First-principles data

r2SCAN gives a substitutional Cl impurity at the C site neighboring a substitutional B impurity at the Si site in 4H-SiC in P63mc (4H polytype, charge +1, C1 symmetry, atom: the defect's B, with 3 C as neighbours) a highest local vibrational mode (LVM) frequency with only this atom allowed to move of 743 cm⁻¹, an Einstein wavenumber along the intermediate principal axis (all other atoms fixed) of 727 cm⁻¹ and a ν̃_E (softest axis, all other atoms fixed) of 561 cm⁻¹.